Computed values

Formula, Symmetry, Functional, Calculated energy gap [eV]
rhombohedral N₂Nb₃, #167, DFT (r2SCAN), 0.00